Formula; System; Theory; Remark; Reactive adsorption energy from the gas (negative if exothermic) [eV]
ZnMe2 adsorbed on Si(100)-(2×1), with one Cl on each dimer atom; coverage 0.85 per nm², reacted: split into ZnCH3Cl (with Cl from the surface, unbound) and CH3 (on Si), 1 Zn-C bond opened; ωB97M-V//r2SCAN+rVV10; "not checked against measurements; other products may be lower"; -1.17
WF₆/amorphous SiO₂ adsorption system, dried surface with strained, exposed silicon and 1.4 free OH per nm²; coverage 0.69 per nm², reacted: split into WF5 (on O) and F (on Si), 1 W-F bond opened; r2SCAN+rVV10; "this method missed its lab check; one small patch, and a learned potential made the glass; the surface is metastable, as it has a lower form; other products may be lower"; -3.63